Simulation summary

Within DFT-HSE06, K4CdP2 [R-3m] is found to have a computed lowest direct bandgap of 1.62 eV.
Within PBEsol, quasi-harmonic to first order, full-Heusler Fe2NbAl is found to have an orientationally averaged linear TEC α at room temperature (GGA-PBEsol) of 6.9 10⁻⁶/K, a mean linear CTE (300–1000 K, PBEsol) of 7.6 10⁻⁶/K and a Grüneisen γ (PBEsol, 300 K) of 1.59.